Calculated properties

Crystal, Symmetry, Case, Method, Remark, Result, lab value
HfS3, P21/m, -, HSE06+D3(BJ), -, computed maximum bandgap in the neighbourhood of the Fermi energy 1.874 eV; computed energy of the lowest unoccupied state relative to the highest occupied state 1.874 eV, "optical gap 2.8 eV (ZrSe3 type, optical absorption)"
Ta3FeS6, P6322, -, PBEsol+DMFT, -, maximum dynamically screened moment of a d shell in the paramagnetic state 0.511 μB; max. d-shell μ_inst 1.576 μB, -
tetragonal LaPdGe2Si, I4mm, "(100) surface plane, 4.4-Å-thick slab", rev-vdW-DF2, -, work function 4.39 eV, -
HfTi4C2N3, R3m, "neutral Hf vacancy, 40-atom cell", r²SCAN-L, -, density of electronic states g(E) within roughly 0.4 eV on either side of the Fermi level 0.287 states/eV per atom, -
chalcopyrite zinc germanium arsenide, I-42d, "Ta on the Ge site, x_Ta = 6.25%", r²SCAN, -, total spin moment per cell 1 μB; largest local magnetic moment (spin contribution) 0.513 μB, -
ScPdIn2, Cmcm, "(001) surface, 7.3 Å film", HSE06, doubtful: the differences between the cells may be largely numerical noise or rounding, work function 3.99 eV, -
Sc4Pd2AgIn, R-3m, "(10-10) surface, 6.8 Å film", r²SCAN, -, specific surface energy 1.33 J/m², -
tetragonal V8Cr, I4/mmm, "(101) surface plane, 8.4-Å-thick slab", r²SCAN, -, mean nearest-neighbour distance 2.420 Å; film thickness t from the outermost nuclear positions 7.114 Å; shortest nearest-neighbor distance 2.362 Å, -
tetragonal YRu2GeP, I4mm, -, rev-vdW-DF2, -, density of electronic states g(E) within roughly 0.4 eV on either side of the Fermi level 0.381 states/eV per atom, -
chromium gallium carbide MAX phase, -, "Pb on the Ga site, x_Pb = 25%", PBEsol, -, a-axis length 2.912 Å; lattice constant c 12.41 Å; average distance from the dopant site to its 12 nearest neighbors 2.899 Å; volume change per atom 5.995 %, -
MgY2S4, Cmc21, -, r²SCAN, -, a-axis length 3.784 Å; lattice parameter b 12.48 Å; lattice constant c 12.85 Å, -
monoclinic KGdPdO3, C2/m, "(100) surface plane, 18.8-Å-thick slab", PBEsol, -, specific surface energy 0.69 J/m², -
monoclinic Ti11SbAl4C8, Pm, closely spaced dopants, HSE06, doubtful: it includes the strain energy of another functional's geometry, pair binding energy (negative = bound) 0.115 eV, -
tetragonal Cu4Rh2TiAl5, I4/mmm, -, PBEsol, -, density of electronic states g(E) within roughly 0.4 eV on either side of the Fermi level 0.383 states/eV per atom, -
tetragonal BaRhAl6, P4/mmm, "Si on the Al site (next to 5 Al), site fraction 1/24", PBEsol, -, density of electronic states g(E) within roughly 0.4 eV on either side of the Fermi level 0.362 states/eV per atom, -
monoclinic V4Cr3, Cm, -, r²SCAN, -, shortest nearest-neighbor distance 2.460 Å, -
hexagonal VWPt6, P-6m2, -, r²SCAN, -, density of electronic states g(E) within roughly 0.4 eV on either side of the Fermi level 0.777 states/eV per atom, -
TiAgIn, C2/m, "(100) surface, 7.1 Å film", PBEsol, doubtful, spin polarization near the Fermi level 12.53 %, -
trigonal Mg2SeI2, P-3m1, "nanosheet, number of layers: 2", HSE06+D3, -, EA 3.29 eV, -
trigonal CoAu2AgIn, P3m1, "(11-20) surface plane, 4.3-Å-thick slab", HSE06, -, density of electronic states g(E) within roughly 0.2 eV on either side of the Fermi level 0.293 states/eV per atom; spin polarization near the Fermi level -17.33 %; largest local magnetic moment (spin contribution) 1.990 μB, -
In2Ga4AlSb7, Imm2, "Se substituting for Sb (next to 1 Ga and 3 In), 1 in 14", LDA, doubtful: it includes the strain energy of another functional's geometry, ΔE_sub -0.25 eV, -
rhombohedral dibarium nitride, R-3m, -, r²SCAN, -, density of electronic states g(E) within roughly 0.2 eV on either side of the Fermi level 0.557 states/eV per atom; mean Fermi speed 3.013 10⁵ m/s, -
tetragonal Ca3La4, I4/mmm, "(101) surface plane, 3.7-Å-thick slab", r²SCAN, -, mean nearest-neighbour distance 3.489 Å; shortest nearest-neighbor distance 3.380 Å, -
tetragonal SrMgPt2Zn, I-4m2, "neutral Zn-on-Mg antisite defect, 25-atom supercell", HSE06, -, density of electronic states g(E) within roughly 0.4 eV on either side of the Fermi level 0.286 states/eV per atom, -